Simulation summary

β-Si3N4 (space group P63/m), vacancy of N next to interstitial H, charge -3, spin 1/2, on the N site with 3 Si at a mean 1.74 Å, about Cs symmetry, nucleus: N with 3 Si at 1.68 to 1.96 Å, 1.96 Å from the atom with the most spin, mean of 2 alike; hybrid DFT (HSE06); principal component of A(¹⁴N) with the smallest absolute value: 9.97 MHz; ¹⁴N A-tensor eigenvalue of intermediate magnitude: 10.0 MHz; largest-magnitude principal component of the nitrogen-14 hyperfine interaction: 12.9 MHz; core polarisation term of the ¹⁴N isotropic HFCC: -0.68 MHz